Simulation summary

With r²SCAN ΔSCF on r²SCAN+rVV10 geometries, we obtain for a surface Co atom (bonded to 9 Co, and to N of the adsorbate; 0.1 Å above the adsorbate-free surface's top heavy atom) beside intact adsorbed aniline on bare Co(0001) slab (surface concentration Γ = 1.19 nm⁻²) (remark: its lab check passed, but had no case like this; its calibration, in a metal, may not carry over; about the mean of a spin-split line) a BE(Co 2p3/2) relative to the Fermi edge with single-line experimental calibration of 778.33 eV.